Relaxed structures from a DFT study of CHCHCCO adsorbed on Ir(100)

They can include metastable forms and reference structures, such as a clean host or a free molecule. Learned potentials proposed many of the starting structures, and made any amorphous part.

A slab (C4H2Ir80O), relaxed in rev-vdW-DF2 with the first 48 atoms held:
87
Lattice="10.9144 0 0 0 10.9144 0 0 0 25" pbc="T T F"
Ir 0 0 6
Ir 2.729 0 6
Ir 5.457 0 6
Ir 8.186 0 6
Ir 0 2.729 6
Ir 2.729 2.729 6
Ir 5.457 2.729 6
Ir 8.186 2.729 6
Ir 0 5.457 6
Ir 2.729 5.457 6
Ir 5.457 5.457 6
Ir 8.186 5.457 6
Ir 0 8.186 6
Ir 2.729 8.186 6
Ir 5.457 8.186 6
Ir 8.186 8.186 6
Ir 1.364 1.364 7.929
Ir 4.093 1.364 7.929
Ir 6.822 1.364 7.929
Ir 9.55 1.364 7.929
Ir 1.364 4.093 7.929
Ir 4.093 4.093 7.929
Ir 6.822 4.093 7.929
Ir 9.55 4.093 7.929
Ir 1.364 6.822 7.929
Ir 4.093 6.822 7.929
Ir 6.822 6.822 7.929
Ir 9.55 6.822 7.929
Ir 1.364 9.55 7.929
Ir 4.093 9.55 7.929
Ir 6.822 9.55 7.929
Ir 9.55 9.55 7.929
Ir 0 0 9.859
Ir 2.729 0 9.859
Ir 5.457 0 9.859
Ir 8.186 0 9.859
Ir 0 2.729 9.859
Ir 2.729 2.729 9.859
Ir 5.457 2.729 9.859
Ir 8.186 2.729 9.859
Ir 0 5.457 9.859
Ir 2.729 5.457 9.859
Ir 5.457 5.457 9.859
Ir 8.186 5.457 9.859
Ir 0 8.186 9.859
Ir 2.729 8.186 9.859
Ir 5.457 8.186 9.859
Ir 8.186 8.186 9.859
Ir 6.834 1.35 11.805
Ir 1.373 1.358 11.826
Ir 4.092 1.372 11.817
Ir 9.562 1.358 11.817
Ir 1.349 4.107 11.79
Ir 4.085 4.1 11.818
Ir 6.808 4.091 11.831
Ir 9.541 4.096 11.815
Ir 1.359 6.835 11.807
Ir 4.099 6.819 11.829
Ir 6.823 6.815 11.821
Ir 9.542 6.822 11.817
Ir 6.825 9.538 11.819
Ir 1.372 9.56 11.825
Ir 4.094 9.555 11.833
Ir 9.556 9.553 11.82
Ir 0.001 2.737 13.628
Ir 8.216 2.721 13.63
Ir 2.683 5.49 13.629
Ir 8.181 5.456 13.645
Ir 10.905 5.464 13.632
Ir 0.003 8.188 13.636
Ir 2.724 8.193 13.641
Ir 5.459 8.163 13.645
Ir 8.182 8.181 13.639
Ir 0.016 10.912 13.645
Ir 8.195 10.904 13.637
Ir 2.768 0.056 13.748
Ir 5.577 2.699 13.702
Ir 2.643 2.788 13.675
Ir 5.396 5.41 13.744
Ir 5.468 10.898 13.684
C 4.043 3.033 15.11
C 4.15 0.487 15.263
C 4.549 4.41 15.448
C 4.609 1.829 15.65
H 4.183 10.654 16.07
H 5.292 1.897 16.507
O 4.731 4.897 16.538

A slab (C4H2Ir80O), relaxed in rev-vdW-DF2 with the first 48 atoms held:
87
Lattice="10.9144 0 0 0 10.9144 0 0 0 25" pbc="T T F"
Ir 0 0 6
Ir 2.729 0 6
Ir 5.457 0 6
Ir 8.186 0 6
Ir 0 2.729 6
Ir 2.729 2.729 6
Ir 5.457 2.729 6
Ir 8.186 2.729 6
Ir 0 5.457 6
Ir 2.729 5.457 6
Ir 5.457 5.457 6
Ir 8.186 5.457 6
Ir 0 8.186 6
Ir 2.729 8.186 6
Ir 5.457 8.186 6
Ir 8.186 8.186 6
Ir 1.364 1.364 7.929
Ir 4.093 1.364 7.929
Ir 6.822 1.364 7.929
Ir 9.55 1.364 7.929
Ir 1.364 4.093 7.929
Ir 4.093 4.093 7.929
Ir 6.822 4.093 7.929
Ir 9.55 4.093 7.929
Ir 1.364 6.822 7.929
Ir 4.093 6.822 7.929
Ir 6.822 6.822 7.929
Ir 9.55 6.822 7.929
Ir 1.364 9.55 7.929
Ir 4.093 9.55 7.929
Ir 6.822 9.55 7.929
Ir 9.55 9.55 7.929
Ir 0 0 9.859
Ir 2.729 0 9.859
Ir 5.457 0 9.859
Ir 8.186 0 9.859
Ir 0 2.729 9.859
Ir 2.729 2.729 9.859
Ir 5.457 2.729 9.859
Ir 8.186 2.729 9.859
Ir 0 5.457 9.859
Ir 2.729 5.457 9.859
Ir 5.457 5.457 9.859
Ir 8.186 5.457 9.859
Ir 0 8.186 9.859
Ir 2.729 8.186 9.859
Ir 5.457 8.186 9.859
Ir 8.186 8.186 9.859
Ir 1.356 1.364 11.826
Ir 4.085 1.366 11.817
Ir 6.812 1.357 11.81
Ir 9.552 1.373 11.835
Ir 1.373 4.064 11.801
Ir 4.09 4.084 11.814
Ir 6.817 4.089 11.81
Ir 9.557 4.096 11.81
Ir 1.378 6.841 11.79
Ir 4.098 6.826 11.812
Ir 6.832 6.823 11.836
Ir 9.545 6.829 11.815
Ir 6.837 9.53 11.831
Ir 1.363 9.557 11.819
Ir 4.087 9.55 11.814
Ir 9.559 9.551 11.838
Ir 2.72 0.001 13.638
Ir 5.449 0.003 13.637
Ir 8.179 0.013 13.633
Ir 2.715 2.722 13.643
Ir 5.452 2.719 13.636
Ir 0.139 5.474 13.623
Ir 2.746 5.457 13.619
Ir 5.441 5.451 13.633
Ir 2.712 8.188 13.639
Ir 5.424 8.19 13.639
Ir 8.185 2.734 13.688
Ir 8.101 5.435 13.711
Ir 10.905 8.152 13.729
Ir 0.001 10.913 13.655
Ir 10.87 2.787 13.755
Ir 8.081 8.237 13.767
C 9.712 5.827 15.058
C 9.592 7.302 15.14
C 9.469 3.305 15.26
C 9.058 4.684 15.63
O 8.794 7.988 15.861
H 9.425 2.58 16.087
H 8.406 4.796 16.507

A slab (C4H2Ir80O), relaxed in rev-vdW-DF2 with the first 48 atoms held:
87
Lattice="10.9144 0 0 0 10.9144 0 0 0 25" pbc="T T F"
Ir 0 0 6
Ir 2.729 0 6
Ir 5.457 0 6
Ir 8.186 0 6
Ir 0 2.729 6
Ir 2.729 2.729 6
Ir 5.457 2.729 6
Ir 8.186 2.729 6
Ir 0 5.457 6
Ir 2.729 5.457 6
Ir 5.457 5.457 6
Ir 8.186 5.457 6
Ir 0 8.186 6
Ir 2.729 8.186 6
Ir 5.457 8.186 6
Ir 8.186 8.186 6
Ir 1.364 1.364 7.929
Ir 4.093 1.364 7.929
Ir 6.822 1.364 7.929
Ir 9.55 1.364 7.929
Ir 1.364 4.093 7.929
Ir 4.093 4.093 7.929
Ir 6.822 4.093 7.929
Ir 9.55 4.093 7.929
Ir 1.364 6.822 7.929
Ir 4.093 6.822 7.929
Ir 6.822 6.822 7.929
Ir 9.55 6.822 7.929
Ir 1.364 9.55 7.929
Ir 4.093 9.55 7.929
Ir 6.822 9.55 7.929
Ir 9.55 9.55 7.929
Ir 0 0 9.859
Ir 2.729 0 9.859
Ir 5.457 0 9.859
Ir 8.186 0 9.859
Ir 0 2.729 9.859
Ir 2.729 2.729 9.859
Ir 5.457 2.729 9.859
Ir 8.186 2.729 9.859
Ir 0 5.457 9.859
Ir 2.729 5.457 9.859
Ir 5.457 5.457 9.859
Ir 8.186 5.457 9.859
Ir 0 8.186 9.859
Ir 2.729 8.186 9.859
Ir 5.457 8.186 9.859
Ir 8.186 8.186 9.859
Ir 1.363 1.367 11.81
Ir 4.085 1.355 11.799
Ir 6.82 1.361 11.806
Ir 9.557 1.368 11.803
Ir 1.356 4.099 11.818
Ir 4.083 4.085 11.802
Ir 6.817 4.089 11.824
Ir 9.531 4.119 11.839
Ir 1.371 6.821 11.82
Ir 4.107 6.823 11.829
Ir 6.825 6.819 11.845
Ir 9.546 6.828 11.834
Ir 1.374 9.548 11.812
Ir 4.1 9.54 11.817
Ir 6.819 9.549 11.827
Ir 9.557 9.547 11.808
Ir 0.011 0.01 13.632
Ir 2.731 0.002 13.633
Ir 5.446 0.005 13.633
Ir 8.189 0.039 13.625
Ir 2.725 2.723 13.632
Ir 5.44 2.696 13.619
Ir 8.186 2.707 13.629
Ir 10.912 2.729 13.636
Ir 2.728 5.448 13.635
Ir 0.009 5.46 13.648
Ir 0.036 8.197 13.637
Ir 2.743 8.188 13.639
Ir 5.403 5.407 13.691
Ir 5.424 8.169 13.745
Ir 8.214 5.429 13.764
Ir 8.303 8.261 13.759
C 6.803 7.859 15.239
C 6.651 5.351 15.281
C 7.26 6.556 15.709
C 7.622 8.962 15.656
H 6.715 4.477 15.938
O 7.939 9.691 16.54
H 7.958 6.541 16.556

A slab (C4H2Ir80O), relaxed in rev-vdW-DF2 with the first 48 atoms held:
87
Lattice="10.9144 0 0 0 10.9144 0 0 0 25" pbc="T T F"
Ir 0 0 6
Ir 2.729 0 6
Ir 5.457 0 6
Ir 8.186 0 6
Ir 0 2.729 6
Ir 2.729 2.729 6
Ir 5.457 2.729 6
Ir 8.186 2.729 6
Ir 0 5.457 6
Ir 2.729 5.457 6
Ir 5.457 5.457 6
Ir 8.186 5.457 6
Ir 0 8.186 6
Ir 2.729 8.186 6
Ir 5.457 8.186 6
Ir 8.186 8.186 6
Ir 1.364 1.364 7.929
Ir 4.093 1.364 7.929
Ir 6.822 1.364 7.929
Ir 9.55 1.364 7.929
Ir 1.364 4.093 7.929
Ir 4.093 4.093 7.929
Ir 6.822 4.093 7.929
Ir 9.55 4.093 7.929
Ir 1.364 6.822 7.929
Ir 4.093 6.822 7.929
Ir 6.822 6.822 7.929
Ir 9.55 6.822 7.929
Ir 1.364 9.55 7.929
Ir 4.093 9.55 7.929
Ir 6.822 9.55 7.929
Ir 9.55 9.55 7.929
Ir 0 0 9.859
Ir 2.729 0 9.859
Ir 5.457 0 9.859
Ir 8.186 0 9.859
Ir 0 2.729 9.859
Ir 2.729 2.729 9.859
Ir 5.457 2.729 9.859
Ir 8.186 2.729 9.859
Ir 0 5.457 9.859
Ir 2.729 5.457 9.859
Ir 5.457 5.457 9.859
Ir 8.186 5.457 9.859
Ir 0 8.186 9.859
Ir 2.729 8.186 9.859
Ir 5.457 8.186 9.859
Ir 8.186 8.186 9.859
Ir 1.37 1.355 11.809
Ir 4.092 1.359 11.814
Ir 6.817 1.367 11.803
Ir 9.551 1.362 11.807
Ir 1.356 4.094 11.825
Ir 4.106 4.093 11.813
Ir 6.843 4.105 11.829
Ir 9.558 4.097 11.837
Ir 1.359 6.804 11.834
Ir 4.094 6.826 11.83
Ir 6.825 6.821 11.823
Ir 9.542 6.83 11.821
Ir 1.375 9.536 11.815
Ir 6.812 9.547 11.808
Ir 4.095 9.551 11.815
Ir 9.536 9.56 11.794
Ir 5.458 0 13.632
Ir 8.177 0.003 13.63
Ir 0.011 2.677 13.629
Ir 2.742 2.71 13.635
Ir 5.464 2.725 13.634
Ir 8.177 2.702 13.63
Ir 2.778 5.415 13.635
Ir 5.481 5.455 13.639
Ir 5.45 8.195 13.644
Ir 8.168 8.217 13.628
Ir 2.729 10.909 13.639
Ir 10.911 10.907 13.622
Ir 8.193 5.499 13.743
Ir 2.693 8.153 13.733
Ir 10.869 8.257 13.67
Ir 0.102 5.315 13.836
C 0.396 7.002 15.164
C 9.385 5.379 15.379
C 1.796 7.42 15.485
C 10.553 6.026 15.891
H 9.085 4.524 16.003
O 2.306 7.529 16.576
H 0.105 5.598 16.788

A slab (C4H2Ir80O), relaxed in rev-vdW-DF2 with the first 48 atoms held:
87
Lattice="10.9144 0 0 0 10.9144 0 0 0 25" pbc="T T F"
Ir 0 0 6
Ir 2.729 0 6
Ir 5.457 0 6
Ir 8.186 0 6
Ir 0 2.729 6
Ir 2.729 2.729 6
Ir 5.457 2.729 6
Ir 8.186 2.729 6
Ir 0 5.457 6
Ir 2.729 5.457 6
Ir 5.457 5.457 6
Ir 8.186 5.457 6
Ir 0 8.186 6
Ir 2.729 8.186 6
Ir 5.457 8.186 6
Ir 8.186 8.186 6
Ir 1.364 1.364 7.929
Ir 4.093 1.364 7.929
Ir 6.822 1.364 7.929
Ir 9.55 1.364 7.929
Ir 1.364 4.093 7.929
Ir 4.093 4.093 7.929
Ir 6.822 4.093 7.929
Ir 9.55 4.093 7.929
Ir 1.364 6.822 7.929
Ir 4.093 6.822 7.929
Ir 6.822 6.822 7.929
Ir 9.55 6.822 7.929
Ir 1.364 9.55 7.929
Ir 4.093 9.55 7.929
Ir 6.822 9.55 7.929
Ir 9.55 9.55 7.929
Ir 0 0 9.859
Ir 2.729 0 9.859
Ir 5.457 0 9.859
Ir 8.186 0 9.859
Ir 0 2.729 9.859
Ir 2.729 2.729 9.859
Ir 5.457 2.729 9.859
Ir 8.186 2.729 9.859
Ir 0 5.457 9.859
Ir 2.729 5.457 9.859
Ir 5.457 5.457 9.859
Ir 8.186 5.457 9.859
Ir 0 8.186 9.859
Ir 2.729 8.186 9.859
Ir 5.457 8.186 9.859
Ir 8.186 8.186 9.859
Ir 1.378 1.366 11.829
Ir 4.096 1.362 11.845
Ir 6.818 1.37 11.834
Ir 9.557 1.364 11.82
Ir 1.372 4.082 11.818
Ir 4.091 4.091 11.828
Ir 6.829 4.09 11.808
Ir 9.56 4.09 11.812
Ir 1.356 6.812 11.799
Ir 4.091 6.817 11.806
Ir 6.829 6.826 11.803
Ir 9.549 6.824 11.81
Ir 1.354 9.542 11.802
Ir 4.089 9.546 11.824
Ir 6.802 9.577 11.839
Ir 9.541 9.556 11.818
Ir 8.195 0.003 13.648
Ir 0.015 2.73 13.64
Ir 8.221 2.74 13.637
Ir 0.003 5.459 13.633
Ir 2.718 5.462 13.633
Ir 5.461 5.497 13.624
Ir 8.197 5.467 13.632
Ir 2.711 8.152 13.618
Ir 5.458 8.164 13.629
Ir 8.183 8.186 13.636
Ir 10.911 8.18 13.632
Ir -0.001 10.905 13.635
Ir 2.698 2.71 13.747
Ir 2.672 10.862 13.689
Ir 5.574 2.806 13.759
Ir 5.485 10.886 13.767
C 4.078 2.384 15.239
C 3.918 10.789 15.279
C 4.533 1.077 15.707
C 4.899 3.483 15.662
H 3.98 9.914 15.933
O 5.216 4.208 16.548
H 5.229 1.059 16.555
